{"formula": "ordered Mg₀.₆Cd₀.₄Te", "sg": "R3m", "xc": "DD-r2SCANH with spin-orbit coupling", "bandgap difference (lowest direct − fundamental, DD-r2SCANH) [eV]": 0.00}
{"formula": "Sc₃SeS₂", "sg": "Immm", "xc": "r2SCAN+rVV10", "equilibrium crystal shape (ECS) elongation": 1, "equilibrium crystal shape (ECS) flatness": 1.03, "average surface energy of the equilibrium crystal shape [J/m2]": 0.699, "nanoparticle formation energy (size 5 nm) [eV/atom]": -1.919, "degree of sphericity of the equilibrium crystal habit": 0.81}
{"formula": "Sn₁₃Co₂", "sg": "P1̄", "xc": "r2SCAN+rVV10", "equilibrium crystal shape (ECS) elongation": 1.07, "equilibrium crystal shape (ECS) flatness": 1.09, "area fraction of the dominant facet family in the Wulff shape [%]": 19, "average surface energy of the equilibrium crystal shape [J/m2]": 0.67, "nanoparticle formation energy (size 5 nm) [eV/atom]": 0.226, "degree of sphericity of the equilibrium crystal habit": 0.92}
{"formula": "ordered Mg₀.₄₃₇₅Hg₀.₀₆₂₅Zn₀.₅SiAs₂", "sg": "I4̄", "case": "gap: own, wavelength: 589, thickness: 500", "xc": "r²SCAN", "computed optical absorption edge minus bandgap [eV]": 0.27, "computed Kane energy at the minimum direct band gap [eV]": 0.00, "refractive index n (λ = 589 nm)": 3.58, "birefringence at 589 nm": 0.088}
{"formula": "ordered Hf₀.₂₅Zr₀.₇₅O₂", "sg": "P1̄", "xc": "r²SCAN", "K0 [GPa]": 193}
{"formula": "Lu₄Ba₃O₉(022̄7)", "sg": "R3", "xc": "r2SCAN+rVV10", "surface energy γ [J/m2]": 1.26}
{"formula": "Cu12GaSi3", "sg": "P4/mmm", "xc": "r²SCAN", "computed bandgap energy [eV]": 0.00}
{"formula": "Heusler Au2ZrIn", "sg": "Fm-3m", "case": "(111) surface", "xc": "r²SCAN", "vacuum work function [eV]": 4.64}
{"formula": "Ti3CAs", "sg": "Cmcm", "xc": "r²SCAN", "net spin moment [μ_B/atom]": 0.00}
{"formula": "potassium metatantalate (KTaO₃)", "sg": "Pm3̄m", "xc": "DFT-LDA", "donor level depth EC − ED (hydrogenic model) [meV]": 0.3, "orbit radius of a donor electron in the hydrogenic model [Å]": 120.4, "static relative permittivity εr screening a point charge": 190.9}
{"formula": "Ge4As2Te7", "sg": "R-3m", "case": "(0001) surface", "xc": "r2SCAN+D4", "ionization potential (IP) [eV]": 4.43}
{"formula": "Al₁₆In₈N₂₃", "sg": "P3m1", "case": "spin-paired calculation", "xc": "r²SCAN", "average volume per atom [Å^3/atom]": 12.2}
{"formula": "CrNbSc₂C₃(001)", "sg": "Cmcm", "case": "spin-paired calculation", "xc": "r²SCAN", "vacuum work function [eV]": 3.80}
{"formula": "Al₂Fe₂DyB(001)", "sg": "P4/mmm", "xc": "RPBE", "energy of carbon adsorption with the revised Perdew–Burke–Ernzerhof (RPBE) functional [eV]": 1.85}
{"formula": "HfTaC", "sg": "I-4m2", "case": "no spin", "xc": "r²SCAN", "E_f [eV/atom]": -0.61}
{"formula": "Lu2Zr2O7", "sg": "C2/m", "case": "interstitial H", "xc": "r2SCAN, against HSE06's band edges", "position of the defect's donor level below E_CBM [eV]": 2.05, "acceptor energy level EA measured from the top of the valence band [eV]": 3.77, "ionization energy of the deepest defect level, measured from the nearer band edge [eV]": 2.05, "formation energy of interstitial H⁺ with the Fermi level at the valence band maximum (H₂ gas reference) [eV]": -2.30}
{"formula": "Sn₂BeMgP₄", "sg": "I4̄", "xc": "r2SCAN, harmonic", "minimum optical phonon frequency at q = 0 (r2SCAN, imaginary given as negative) [cm⁻¹]": 96, "r2SCAN maximum zone-center phonon frequency without the nonanalytic correction [cm⁻¹]": 521, "lowest phonon frequency at cell-doubling wave vectors from r2SCAN (negative values denote imaginary modes) [cm⁻¹]": 66, "phonon ω_min (r2SCAN, negative if imaginary, else 0) [cm⁻¹]": 0, "r²SCAN maximum phonon frequency ω_max [cm⁻¹]": 533, "r2SCAN phonon frequency averaged over all modes [cm⁻¹]": 265}
{"formula": "HfTeSe(001)", "sg": "P2₁/m", "case": "slab: large", "xc": "BEEF-vdW, on RPBE's structures", "BEEF-vdW hydrogen adsorption energy E_ads [eV]": 1.08}
{"formula": "calcium scandium oxide (CaSc₂O₄)", "sg": "Cmcm", "case": "(110) surface", "xc": "r²SCAN", "surface energy γ [J/m2]": 1.38}
{"formula": "Ni₁₂VGe₃", "sg": "P4/mmm", "xc": "r2SCAN+rVV10", "K0 [GPa]": 228}
{"formula": "Al₄RuTb₂Si₂", "sg": "I4/mmm", "xc": "RPA on RPBE's orbitals, for r2SCAN's lowest face", "E_surf (RPA) [J/m2]": 1.15}
{"formula": "BeZnTe₂(112)", "sg": "P4̄m2", "xc": "the study of adsorption in HSE06+D4 (starting from r2SCAN's structures)", "HSE06-D4 Ead of H [eV]": 1.41}
{"formula": "CrRh6Ga5", "sg": "Cmmm", "case": "(100) surface", "xc": "r²SCAN", "surface energy γ [J/m2]": 1.60}
{"formula": "YSBr", "sg": "Pmmn", "xc": "r2SCAN+D4", "theoretical density [g/cc]": 3.74, "formation energy ΔEcp relative to the most competing phases [meV per atom]": -14, "experiment": "density 3.79 g/cm³ (FeOCl type, X-ray density)"}